Simulation summary

According to r2SCAN+rVV10, the reaction S-S + CH3OH → S-OCH3 + H-S of one molecule with one S-S bond in GeS2 glass (at one 2.06 Å bond picked for a low product, with the attacked S bonded to 1 S and 1 Ge, and the leaving S to 1 S and 1 Ge at an angle of 95° to the bond) (remark: barely checked against measurements; a learned potential made the glass; probably about 0.2 eV too low, to judge by coupled cluster on molecules; the highest of 2 saddles) has a transition-state energy (relative to the free gas and the empty glass) of 2.80 eV and an activation barrier (from the molecule's lowest state beside the bond) of 3.24 eV.